First-principles data

HfNa2Np2S6 (C2/m) was studied in r2SCAN meta-GGA, where its electron mass parallel to the b-axis equals 0.34 m0, its electron effective mass along a equals 0.42 m0 and its me* (⊥ ab) equals 1.4 m0.
Within r2SCAN+rVV10, CsLu5Se8 (C2/m) is found to have a CBM effective mass of 0.48 m0.
Cu2S7U3 (P63) was studied in r2SCAN meta-GGA, where its electron eff. mass (ab plane) equals 8.0 m0 and its me*[001] equals 4.5 m0.
Within r2SCAN meta-GGA, AuCo4Sc (F-43m) is found to have an average volume per atom of 13.3 Å^3/atom.
Co5MnSc6 (Immm) was studied in r2SCAN meta-GGA, where its local magnetic moment on Mn equals 3.68 Bohr magnetons.
Na2PaS6Sr3 (C2/m) was studied in r2SCAN+rVV10, where its magnetic moment per atom equals 0.08 Bohr magnetons per atom.
C26H28CoN6O8 (P-1) was studied in r2SCAN+rVV10, where its zz component of the Co electric-field-gradient tensor in its principal axis system equals -12.1 ×10²¹ V/m², its electric field gradient asymmetry η at the cobalt nucleus equals 0.93, its magnitude of CQ(Co) equals 123 MHz and its highest zero-field quadrupole resonance frequency of the Co nuclei equals 23.9 MHz.
MgV2Pt9 (P4/mmm) was studied in r2SCAN meta-GGA, where its V-projected spin moment magnitude from a calculation with spin-orbit coupling equals 1.37 Bohr magnetons.